Calculated properties

ZrRhGe [Pnma] / r²SCAN / plasma energy (a): 2.6 eV / plasma energy (b): 3.2 eV / plasma energy (c): 3.4 eV
Ru5PdAl6 [Immm] / r²SCAN / plasma energy: 5.1 eV / root mean square Fermi speed: 0.45 ×10⁶ m/s / states of both spins at Fermi level: 0.64 per eV per atom / electron phonon coupling lambda: 0.28 / transport electron phonon coupling: 0.30 / phonon energy below which half of the transport coupling lies: 21 meV
Mg2AgAu4Zn [P4/mmm] / r²SCAN / plasma energy (a): 8.3 eV / plasma energy (c): 7.6 eV
Ca2RhAgN [P4/mmm] / r²SCAN / plasma energy: 4.7 eV / root mean square Fermi speed: 0.64 ×10⁶ m/s / states of both spins at Fermi level: 0.39 per eV per atom / electron phonon coupling lambda: 0.18 / transport electron phonon coupling: 0.19 / phonon energy below which half of the transport coupling lies: 18 meV
LaNiCu4 [P-6m2] / r²SCAN / plasma energy: 4.0 eV / root mean square Fermi speed: 0.46 ×10⁶ m/s / states of both spins at Fermi level: 0.45 per eV per atom / electron phonon coupling lambda: 0.28 / transport electron phonon coupling: 0.30 / phonon energy below which half of the transport coupling lies: 13 meV
MgRh6P4 [P-6m2] / r²SCAN / plasma energy: 2.6 eV / root mean square Fermi speed: 0.31 ×10⁶ m/s / states of both spins at Fermi level: 0.35 per eV per atom / electron phonon coupling lambda: 0.51 / transport electron phonon coupling: 0.56 / phonon energy below which half of the transport coupling lies: 14 meV
CaRu2As2 [I4/mmm] / r²SCAN / plasma energy (a): 3.4 eV / plasma energy (c): 4.5 eV
LaPtGe2 [Cmcm] / r²SCAN / plasma energy: 4.4 eV / root mean square Fermi speed: 0.67 ×10⁶ m/s / states of both spins at Fermi level: 0.35 per eV per atom / electron phonon coupling lambda: 0.51 / transport electron phonon coupling: 0.51 / phonon energy below which half of the transport coupling lies: 11 meV